First-principles data

[r2SCAN+rVV10] C12H9Cl2N3O4 (No. 2): density of states effective mass for electrons = 7.3 m₀, conduction band effective density of states N_c at 300 K = 5e+20 per cm³, energy distance from the lowest conduction band to the next = 0.01 eV, hole effective mass = 5.4 m₀, effective hole mass for density of states calculations = 10 m₀, valence band effective density of states N_v at 300 K = 8.5e+20 per cm³
[r²SCAN] NaMgRhH6 (No. 216): density of states effective mass for electrons = 1.1 m₀, conduction band effective density of states N_c at 300 K = 3e+19 per cm³, energy distance from the lowest conduction band to the next = 2.71 eV, hole effective mass = 0.93 m₀, effective hole mass for density of states calculations = 6.5 m₀, valence band effective density of states N_v at 300 K = 4.2e+20 per cm³
[r2SCAN+U] KCoCrF6 (No. 2): density of states effective mass for electrons = 7.8 m₀, conduction band effective density of states N_c at 300 K = 5.4e+20 per cm³, energy distance to the next-lowest conduction band with the same spin orientation = 0.46 eV, energy separation to the opposite-spin conduction band minimum = 0.00 eV, hole effective mass = 25 m₀, effective hole mass for density of states calculations = 18 m₀
[r2SCAN+rVV10] PdBr3 (No. 15): density of states effective mass for electrons = 0.68 m₀, conduction band effective density of states N_c at 300 K = 1.4e+19 per cm³, energy distance from the lowest conduction band to the next = 0.24 eV, hole effective mass = 3.5 m₀, effective hole mass for density of states calculations = 5.9 m₀, valence band effective density of states N_v at 300 K = 3.6e+20 per cm³
[r²SCAN] Ba2RhNpS6 (No. 12): density of states effective mass for electrons = 2.8 m₀, conduction band effective density of states N_c at 300 K = 1.2e+20 per cm³, energy distance to the next-lowest conduction band with the same spin orientation = 0.02 eV, energy separation to the opposite-spin conduction band minimum = 0.75 eV, hole effective mass = 4.4 m₀, effective hole mass for density of states calculations = 2.8 m₀
[r²SCAN] Ca3ThZr2N6 (No. 12): density of states effective mass for electrons = 0.63 m₀, conduction band effective density of states N_c at 300 K = 1.3e+19 per cm³, energy distance from the lowest conduction band to the next = 1.04 eV, hole effective mass = 1.0 m₀, effective hole mass for density of states calculations = 1.4 m₀, valence band effective density of states N_v at 300 K = 4.1e+19 per cm³
[r²SCAN] LiPmGeO4 (No. 60): density of states effective mass for electrons = 0.48 m₀, conduction band effective density of states N_c at 300 K = 8.3e+18 per cm³, energy distance from the lowest conduction band to the next = 0.47 eV, hole effective mass = 3.6 m₀, effective hole mass for density of states calculations = 4.6 m₀, valence band effective density of states N_v at 300 K = 2.4e+20 per cm³
[r²SCAN] CaMgGe (No. 129): density of states effective mass for electrons = 1.4 m₀, conduction band effective density of states N_c at 300 K = 4.3e+19 per cm³, energy distance from the lowest conduction band to the next = 0.00 eV, hole effective mass = 0.32 m₀, effective hole mass for density of states calculations = 1.9 m₀, valence band effective density of states N_v at 300 K = 6.8e+19 per cm³